Calculated properties

formula & symmetry & method & remark & result \\
\hline
Ca2MgZn6 & P-3m1 & r2SCAN & - & single-crystal elastic constant C11 76.4 GPa; single-crystal elastic constant C12 33.1 GPa; single-crystal elastic constant C13 43.7 GPa; single-crystal elastic constant C33 81.2 GPa; single-crystal elastic constant C44 24.1 GPa; single-crystal elastic constant C14 16.1 GPa \\
AgBi2NbO6 & P2_1/c & r2SCAN & - & single-crystal elastic constant C44 65.6 GPa; single-crystal elastic constant C55 53.9 GPa; single-crystal elastic constant C66 33.6 GPa; single-crystal elastic constant C15 4.5 GPa; single-crystal elastic constant C25 -4.9 GPa; single-crystal elastic constant C35 10.9 GPa \\
La6CN3F2 & C2/m & r2SCAN & - & single-crystal elastic constant C11 168 GPa; single-crystal elastic constant C12 61.3 GPa; single-crystal elastic constant C13 69.0 GPa; single-crystal elastic constant C22 170 GPa; single-crystal elastic constant C23 70.6 GPa; single-crystal elastic constant C33 166 GPa \\
Mo2RhPt6 & C2/m & r2SCAN & - & single-crystal elastic constant C44 157 GPa; single-crystal elastic constant C55 110 GPa; single-crystal elastic constant C66 160 GPa; single-crystal elastic constant C15 39.4 GPa; single-crystal elastic constant C25 0.9 GPa; single-crystal elastic constant C35 -37.6 GPa \\
Hf2ZrRh4Si4 & Immm & r2SCAN & - & single-crystal elastic constant C44 97.5 GPa; single-crystal elastic constant C55 104 GPa; single-crystal elastic constant C66 122 GPa \\
La4PtPTe2 & P2/m & r2SCAN+rVV10 & - & single-crystal elastic constant C44 39.7 GPa; single-crystal elastic constant C55 31.7 GPa; single-crystal elastic constant C66 24.1 GPa; single-crystal elastic constant C15 -0.6 GPa; single-crystal elastic constant C25 9.6 GPa; single-crystal elastic constant C35 5.2 GPa \\
La6C2NS3 & C2/m & r2SCAN & - & single-crystal elastic constant C44 63.7 GPa; single-crystal elastic constant C55 63.4 GPa; single-crystal elastic constant C66 46.1 GPa; single-crystal elastic constant C15 -13.6 GPa; single-crystal elastic constant C25 13.8 GPa; single-crystal elastic constant C35 0.2 GPa \\
CaIn8 & I4/mmm & r2SCAN & elastically unstable & single-crystal elastic constant C11 55.1 GPa; single-crystal elastic constant C12 31.7 GPa; single-crystal elastic constant C13 38.9 GPa; single-crystal elastic constant C33 44.1 GPa; single-crystal elastic constant C44 8.1 GPa; single-crystal elastic constant C66 -2.6 GPa \\
MnIn2GaO6 & P1 & r2SCAN+U & - & single-crystal elastic constant C11 308 GPa; single-crystal elastic constant C12 158 GPa; single-crystal elastic constant C13 106 GPa; single-crystal elastic constant C22 308 GPa; single-crystal elastic constant C23 107 GPa; single-crystal elastic constant C33 229 GPa \\
Li5AuO4 & C2/m & r2SCAN & - & single-crystal elastic constant C46 27.0 GPa \\
Zr3AuS & Cmcm & r2SCAN & - & single-crystal elastic constant C44 45.8 GPa; single-crystal elastic constant C55 53.3 GPa; single-crystal elastic constant C66 62.6 GPa \\
La4ZnTe3 & Cmmm & r2SCAN+rVV10 & - & single-crystal elastic constant C44 13.7 GPa; single-crystal elastic constant C55 57.9 GPa; single-crystal elastic constant C66 16.7 GPa \\